DFT results

At the r²SCAN+rVV10 level, Zr(NEtMe)4 adsorbed on hydroxylated α-Al2O3(0001), with 15.3 bridging OH per nm² (adsorbed without dissociation, 0.73/nm²) shows a d_min(Zr_ads-O_surf) of 2.70 Å, a minimum H-bond length, surface O-H···N (H···acceptor distance) of 1.86 Å, a largest change in Zr-N bond length on adsorption of 0.066 Å, a largest change in C-N bond length on adsorption of 0.015 Å and a largest change in C-H bond length on adsorption of -0.010 Å.

According to r²SCAN+rVV10, ZrCl4 adsorbed on α-cristobalite SiO2(101) with 4.9 single silanols per nm² (coverage 0.61 per nm², intact) has a d_min(Zr_ads-O_surf) of 2.33 Å, a minimum H-bond length, surface O-H···Cl (H···acceptor distance) of 2.18 Å and a largest change in Zr-Cl bond length on adsorption of 0.128 Å.